First-principles data

[PBEsol ΔSCF on r²SCAN+rVV10 geometries] bare (001) surface of monoclinic HfO2, surface Hf atom (bonded to 6 O and H; 1.0 Å below the adsorbate-free surface's top heavy atom) beside reacted SiH3(NiPr2) (split into C6H16NSi (on Hf and O) and H (on Hf)), coverage 0.95 per nm² (remark: its lab check passed, but had no case like this; the surface is metastable, as it has a lower form; its calibration, in a metal, may not carry over; other products may be lower; less sure for a transition metal in a compound): binding energy E_b of the hafnium 4f7/2 level with respect to the vacuum level of the surface without adsorbates (calibrated to one measured line) = 21.53 eV